When MgV₂Br₆ (C2/m, no. 12) is calculated with r2SCAN+D3(BJ) (remark: not the ground state), the average distance from the Br site to its 3 nearest neighbors is 2.646 Å.